Calculated properties

Calculations on the Si(CH3)3(OC(CF3)(CHC(CF3)(O))) adsorbate on the (111) surface of iridium with rev-vdW-DF2 yield a longest C-F bond length in the adsorbate of 1.37 Å.